Simulation summary

Task: estimate the transition-state theory on optB88-vdW//r2SCAN+rVV10 result for the reaction Hf(NEtMe)4 → Hf(NEtMe)3* + NEtMe* (Hf(NEtMe)4 = tetrakis(ethylmethylamido)hafnium) on amorphous HfO2 with 6.7 OH per 100 Å² of surface (1.19 nm² periodic slab, gas held at 10 Pa) (remark: r2SCAN+rVV10 missed its lab check on sticking probabilities; crowded by its periodic images; includes a rearrangement of the surface; one patch of a glass that a learned potential made; the product can fall back, so it assumes a further step that takes 1 s; with estimated vibrations).
Answer: log10 of the net rate per site in s⁻¹ at 150 °C, for this reaction in the absence of competing ones -14.8, log10 of the net rate per site in s⁻¹ at 250 °C, for this reaction in the absence of competing ones -12.2, log10 of the net rate per site in s⁻¹ at 350 °C, for this reaction in the absence of competing ones -12.5 and log10 of the net rate per site in s⁻¹ at 450 °C, for this reaction in the absence of competing ones -13.5

Q: What does transition-state theory on rev-vdW-DF2//r2SCAN+rVV10 give for the reaction Hf(NMe2)4 → C8H23HfN4* + H* (by C-H scission; Hf(NMe2)4 = tetrakis(dimethylamido)hafnium) at a full inhibitor layer of FC6H4NH2 (bound by FC6H4NH2 → C6H5NF* + ½ H2; 2.7 per nm²) on clean W(110) (1.48 nm² periodic slab, gas held at 10 Pa) (remark: not checked against measurements; a product has no bond to the surface, and might desorb; other bonds change too; with estimated vibrations)?
A: The log10 of the net rate per site in s⁻¹ at 150 °C, for this reaction in the absence of competing ones is 4.1, the log10 of the net rate per site in s⁻¹ at 250 °C, for this reaction in the absence of competing ones is 4.1 and the log10 of the net rate per site in s⁻¹ at 350 °C, for this reaction in the absence of competing ones is 3.9.

Task: estimate the transition-state theory on optB88-vdW//r2SCAN+rVV10 result for the reaction C8H10N* + H2O → PhNMe2 + OH* at a full inhibitor layer of N,N-dimethylaniline (bound by PhNMe2 → C8H10N* + ½ H2; 1.9 per nm²) on clean Ru(0001) (1.57 nm² periodic slab, gas held at 10 Pa) (remark: r2SCAN+rVV10 missed its lab check on layers' densities and losses; a higher saddle may lie on the way; the loss may only thin the layer).
Answer: log10 of the net rate per site in s⁻¹ at 150 °C, for this reaction in the absence of competing ones -7.0, log10 of the net rate per site in s⁻¹ at 250 °C, for this reaction in the absence of competing ones -5.6, log10 of the net rate per site in s⁻¹ at 350 °C, for this reaction in the absence of competing ones -4.7 and log10 of the net rate per site in s⁻¹ at 450 °C, for this reaction in the absence of competing ones -3.9

Task: estimate the transition-state theory on ωB97M-V//r2SCAN+rVV10 result for the reaction C6H6O3P* + H* → PhPO3H2 at a full inhibitor layer of phenylphosphonic acid (bound by PhPO3H2 + OH* → PC6H6O3* + H2O; 3.4 per nm²) on amorphous SiO2 with 4.1 OH per 100 Å² of surface (1.45 nm² surface unit cell) (remark: r2SCAN+rVV10 missed its lab check on layers' densities and losses; one patch of a glass that a learned potential made; the loss may only thin the layer; the saddle may be that of another motion; the slab has a lower form).
Answer: log10 of the net rate per site in s⁻¹ at 150 °C, for this reaction in the absence of competing ones -22.5, log10 of the net rate per site in s⁻¹ at 250 °C, for this reaction in the absence of competing ones -14.2, log10 of the net rate per site in s⁻¹ at 350 °C, for this reaction in the absence of competing ones -8.6 and log10 of the net rate per site in s⁻¹ at 450 °C, for this reaction in the absence of competing ones -4.5

Task: estimate the transition-state theory on r2SCAN+rVV10 result for the reaction [C5H8N]* + Ru(EtCp)2 → EtCp* + [C5H8N]Ru(EtCp)* (Ru(EtCp)2 = bis(ethylcyclopentadienyl)ruthenium) at a full inhibitor layer of pentanenitrile (bound by BuCN → C5H8N* + ½ H2; 2.8 per nm²), less one molecule per cell, on pristine TiN(100) (1.78 nm² periodic slab, gas held at 10 Pa) (remark: not checked against measurements; from a constrained structure, not a true saddle; its electronic state is in doubt; the constraint may raise the top; with estimated vibrations).
Answer: log10 of the net rate per site in s⁻¹ at 150 °C, for this reaction in the absence of competing ones -22.3, log10 of the net rate per site in s⁻¹ at 250 °C, for this reaction in the absence of competing ones -17.1 and log10 of the net rate per site in s⁻¹ at 350 °C, for this reaction in the absence of competing ones -14.6

Q: What does transition-state theory on optB88-vdW//r2SCAN+rVV10 give for the reaction RuO4 → RuO3* + O* at a full inhibitor layer of butyltrihydroxysilane (bound by Si(nBu)(OH)3 → SiC4H11O3* + ½ H2; 5.4 per nm²) on clean Cu(111) (1.48 nm² periodic slab, gas held at 10 Pa) (remark: not checked against measurements; a higher saddle may lie on the way; from a constrained structure, not a true saddle; the inhibitors move aside, over an unknown barrier; the product can fall back, so it assumes a further step that takes 1 s; the reference layer relaxed to a lower form; with estimated vibrations)?
A: The log10 of the net rate per site in s⁻¹ at 150 °C, for this reaction in the absence of competing ones is -43.3, the log10 of the net rate per site in s⁻¹ at 250 °C, for this reaction in the absence of competing ones is -37.4 and the log10 of the net rate per site in s⁻¹ at 350 °C, for this reaction in the absence of competing ones is -33.3.